| Compound | Symmetry | System | Method | Result |
|---|---|---|---|---|
| PtCu4 | Immm | (001) surface plane, 19.7 Å thick film | r²SCAN | work function φ 4.4 eV |
| CoCu | P-3m1 | (10-10) surface, 6.4 Å film | LDA | magnetic moment per atom 0.8 Bohr magnetons per atom |